At the DFT-PBEsol level, CrFe4 [C2/m] shows a shortest bond length from Cr to its first coordination sphere of 2.419 Å and a largest Cr–ligand distance in the first coordination shell of 2.423 Å.